First-principles data

## N vacancy with added H and F near the interface of Si3N4 on the polar faces of GaN, 1.2 Å into the amorphous Si3N4 from interface 1, the Ga face, (0001), of GaN against Si3N4
HISS results
remark: one site in one model; the same calculation in HSE06 missed its lab check
transition level above valence band of GaN (+3/+1): 1.73 eV

## amorphous In-Ga-Zn oxide (In:Ga:Zn = 3:1:1), In atom (with a share of the trapped electrons; neighbours O at 2.03, 2.10 and 2.21 Å; nearest metal In at 2.71 Å; 3.85 Å from the defect) at interstitial H (charge -1; as a hydroxyl; nearest metals Zn at 2.4 Å, Zn at 2.7 Å, In at 2.7 Å, In at 2.9 Å and In at 2.9 Å)
r²SCAN results
remark: such values missed their lab check, which had only other elements; a learned potential made the glass; metals trap two of the electrons, and in HSE06 such forms are almost never as stable as charge +1; includes a lasting rearrangement of the glass
quadrupole coupling C_Q of ¹¹⁵In: 272 MHz
field-gradient asymmetry η: 0.69

## zinc-blende ZnS, Ag-Na pair (Ag_Zn–Na_Zn), in its lowest form at each charge
r²SCAN results
remark: not checked against measurements
relaxation volume (charge -1, Fermi level at the valence band top): 18.1 Å³
relaxation volume (charge -1, Fermi level at the conduction band bottom): 8.8 Å³
slope of the formation energy with tensile biaxial strain in the (001) plane (charge -1, Fermi level at the valence band top, minimum over orientations): -87 meV/%
slope of the formation energy with tensile biaxial strain in the (001) plane (charge -1, Fermi level at the valence band top, maximum over orientations): -40 meV/%
slope of the formation energy with tensile strain under uniaxial stress along [110] (charge -1, Fermi level at the valence band top, minimum over orientations): -51 meV/%
slope of the formation energy with tensile strain under uniaxial stress along [110] (charge -1, Fermi level at the valence band top, maximum over orientations): 4 meV/%

## a-In–Ga–Zn–O with cation ratio In:Ga:Zn = 1:1:2, Ga atom (bonded to 4 O and 1 H; to 4 O without the defect; 1.73 Å from the defect) at interstitial H (charge -1; as H on metal; nearest metals Zn at 1.6 Å, Ga at 1.7 Å, Ga at 3.5 Å, In at 3.5 Å and In at 3.6 Å)
LAK on r2SCAN geometries results
remark: such values missed their lab check; a learned potential made the glass; usually not the lowest form at this charge
quadrupole coupling C_Q of ⁷¹Ga: 9.8 MHz

## an O vacancy with 2 N in place of 2 O beside it near the interface of amorphous Al2O3 on β-Ga2O3(-201), 1.1 Å into the β-Ga2O3 from interface 1
HSE06 results
remark: one site in one model; the defect moves or rebonds away from this site; includes a wider rearrangement of the stack; not checked against measurements
passivation reaction energy (negative if exothermic) exchanging atoms with N2 molecules and O2 molecules (Fermi level at mid-gap of β-Ga2O3): 9.07 eV

## H_i in amorphous SnO₂
HSE06 (relaxed in HSE06) results
remark: a learned potential made the glass; not checked against measurements; leaves out levels buried in the valence band; some of its traps are shallow in r2SCAN, and may ionise in a larger cell
standard deviation over sites of the filled Kohn-Sham defect level (charge -1, as a hydroxyl beside two trapped electrons): 0.43 eV

## romarchite (stannous oxide), N-H pair (N_O–Hᵢ), charge 0, atom: N with 1 H at 1.03 Å, 3 Sn at 2.18 to 2.19 Å and 2 O at 2.70 Å, part of the defect
r²SCAN results
Bader charge of N (ground state): -1.45 e

## nickel disilicide, open step edge parallel to [112̄] between (111) terraces, fluorite structure, unreconstructed, terrace ending in a whole Si-Ni-Si layer, one layer high, from the vicinal (597) surface with terraces 13.3 Å wide, second lowest-energy edge termination in PBEsol at midway chemical potentials, whose least coordinated atom is Si with 5 neighbours, with 1 more Si atom per period than the crystal and its terraces would have, mean over the Si atoms with 6 neighbours within 2.80 Å
PBEsol results
outward displacement from the bulk site (normal to the vicinal surface): -0.12 Å
mean change in its bond lengths from the bulk: -2.0 %

## reaction AlI₃* → AlI₂* + I* on Al-terminated Al₃Ti(110) precovered with 6.4 I per nm², 1.4 nm² cell
r2SCAN+rVV10//rev-vdW-DF2 results
remark: the same calculation in rev-vdW-DF2 missed its lab check on clean surfaces' barriers; the layer has a lower arrangement that the search missed; the surface itself rearranges; the layer rearranges into a higher form than its reference, and a lower one may exist; only an estimate, as no saddle converged
energy of the transition state relative to the gas-phase reactant: 1.53 eV
energy of the transition state less that on the clean surface, both relative to the gas: 4.00 eV

## hydroxylated wurtzite ZnO(0001), with 5.6 bridging OH per nm², reaction O-ZnCl* + H2O → O-Zn(OH)* + HCl (co-reactant's ligand exchange; following O-H* + ZnCl2 → O-ZnCl* + HCl; the grafted Zn is bonded to one O and one OH of the surface), 1.08 nm² cell
HSE06-D3(BJ)//r2SCAN+rVV10 results
remark: not checked against measurements; other bonds change too; the polar slab has an unscreened field; the reference surface relaxed to a lower form; the surface rearranged as it relaxed
reaction energy (from the separated reactants to the separated products): 1.14 eV

## Ir(cycloocta-1,5-diene)(C5H5)_ads + O_ads → Ir(cyclo[CH₂CH₂CHCHCH₂CHCHCH])(C5H5)_ads + OH_ads on the (100) facet of iridium, cod: 1,5-cyclooctadiene
harmonic transition-state theory on optB88-vdW//rev-vdW-DF2 results
remark: the same calculation in rev-vdW-DF2 missed its lab check on barriers
log10 of the forward rate constant in s⁻¹ (200 °C, per site at unit coverages): -1.0
log10 of the forward rate constant in s⁻¹ (300 °C, per site at unit coverages): 1.4
log10 of the forward rate constant in s⁻¹ (400 °C, per site at unit coverages): 3.1

## amorphous InGaZnO4, O atom (bonded to 1 In, 1 Ga and 1 Zn; 2.32 Å from the defect) at an O vacancy holding one H (charge -1; as H on metal; the missing O was bonded to 1 In, 1 Ga and 1 Zn; nearest metals Zn at 1.7 Å, In at 1.9 Å, Ga at 2.3 Å, Ga at 2.6 Å and Ga at 3.1 Å)
r²SCAN results
remark: not checked against measurements; a learned potential made the glass; it may ionize in a larger cell; metals trap two of the electrons, and in HSE06 such forms are almost never as stable as charge +1; without the cell's charged background, about 0.2 eV higher per unit of positive charge; with the core hole its sign may differ
initial-state O 1s binding-energy shift (relative to its element's mean in the defect-free film): 0.00 eV
initial-state O 1s binding-energy shift (relative to the same atom without the defect): 0.09 eV

## RhAl [Pm-3m], Ge migration by the vacancy mechanism, on Al's site, paired with a vacancy of Al
RPBE on r2SCAN geometries results
remark: not checked against measurements; an upper bound; activation energies built on it missed their lab check
migration barrier (in all three dimensions): 2.04 eV
top of the highest hop in which the guest moves (above the lowest guest-vacancy pair): 1.49 eV

## Al-terminated Ni₂Al₃(101̄1): AlH₂(N(CH₃)₃)* -> AlH(N(CH₃)₃)* + H*
optB88-vdW//rev-vdW-DF2 results
remark: this method puts whole depositions too far uphill
reaction energy (each species adsorbed separately): -0.12 eV

## near-interface Si dangling bond with two Si and one Ge back-bonds at SiO₂ on Si-strained Si₀.₅Ge₀.₅(001), 0.8 Å into the Si0.5Ge0.5 from interface 2, total charge +1, reaction: Si-H + H on an anion → bare Si + H2
r2SCAN + harmonic transition-state theory results
remark: one path at one site in one model; the reactants have a lower arrangement; only H's modes are counted; no tunnelling; the same calculation in HSE06 missed its lab check
kinetic isotope effect on the forward rate, hydrogen over deuterium (at 125 °C): 2.8
kinetic isotope effect on the forward rate, hydrogen over deuterium (at 400 °C): 2.0

## gaseous Si(SiMe3)Cl3, name: trichloro(trimethylsilyl)silane
G0W0@ωB97X-D3(BJ)//ωB97X-D3(BJ) results
binding energy of occupied level 7 (counted from the highest, with levels of like energy grouped): 14.1 eV
binding energy of occupied level 8 (counted from the highest, with levels of like energy grouped): 14.5 eV
binding energy of occupied level 9 (counted from the highest, with levels of like energy grouped): 14.8 eV
binding energy of occupied level 10 (counted from the highest, with levels of like energy grouped): 16.0 eV
binding energy of occupied level 11 (counted from the highest, with levels of like energy grouped): 17.7 eV

## silicon monovacancy near the interface of Al₂O₃ with the (001) face of silicon, 1.8 Å into the Si from interface 2, the lower (001) face of Si against Al2O3, at a site bonded to 4 Si
r²SCAN results
remark: one site in one model; one charge is only metastable; the defect moves or rebonds away from this site; includes a wider rearrangement of the stack; the same calculation in HSE06 missed its lab check
transition level above valence band of Si (+1/0): -1.08 eV

## N₂ interstitial in amorphous In-Ga oxide with a cation ratio of In:Ga = 1:5
r²SCAN results
remark: a learned potential made the glass; not checked against measurements; a lower hop is often missed; one hop doesn't show how mobile it is
standard deviation over sites beside voids of the lowest single-hop barrier (charge 0, N2 moves to another place): 0.77 eV

## α-quartz SiO2 [P3221], interstitial F, net spin 0 μB at charge +1 and 1 μB at charge 0, in a metastable form at charge 0
DD-r2SCAN results
remark: the same atoms are lower as another defect
transition level above valence band (+1/0): 2.49 eV
transition level below conduction band (+1/0): 8.09 eV

## a 3-atom Pd cluster on a free monolayer of MoS2, with one top S in 16 missing, lowest form found, unreacted with the surface
rev-vdW-DF2 results
remark: the same calculation in r2SCAN+rVV10 missed its lab check; the flat form isn't level
energy per atom relative to the bulk metal: 0.94 eV
binding energy per atom against free atoms (positive if bound): 3.08 eV

## FeF3(01-12) at its fivefold site, reaction Fe* + 3 F* + 3 Hhfac(g) → Fe vacancy + Fe(hfac)3(g) + 3 HF(g) at a top Fe atom (originally bonded to 5 F), 1.33 nm² cell
HSE06-D3(BJ)//r2SCAN+rVV10 results
remark: r2SCAN+rVV10 missed its lab check on which materials etch; another spin state is close in energy
overall reaction energy per atom removed: 2.92 eV

## Si2N2O [Cmc21], Al on Si's site next to O on N's site, charge -1, spin 1/2, about C1 symmetry, nucleus: Si with 1 O at 1.62 Å and 2 N at 1.74 to 1.75 Å, with the most spin
PBEsol on HSE06 geometries results
remark: this charge is never the stable one
net spin on the atom (in its Voronoi cell): 0.590 electrons

## titanium disilicide [Cmcm], Sn-for-Si substitution (Sn_Si), the lowest of the inequivalent sites
RPBE on r2SCAN geometries results
remark: not checked against measurements
solution energy (against bulk Sn and bulk Si): 1.34 eV

## oxidation of the Si-Si bond in the silicon cluster model Si(SiH₃)₂F-SiH₃ by aqueous H₂O₂/HCl, 3 further explicit waters, etchant at 1 mol/L, its parts already together, one-step oxidation
r2SCAN-D4/SMD//B3LYP-D4 results
remark: this method missed its lab check
Gibbs energy of the reactant complex relative to the separated reactants (25 °C): 21.4 kJ/mol
Gibbs energy of the transition state relative to the separated reactants (2 Si-O bonds form, Si-Si breaks, O-O breaks and 2 H transfers, 25 °C): 70.0 kJ/mol
Gibbs energy of the product complex relative to the separated reactants (25 °C): -490.1 kJ/mol